## Cu$_{2}$NaS$_{2}$ (I4/mmm)
r²SCAN results
volume: 17.4 A^3/atom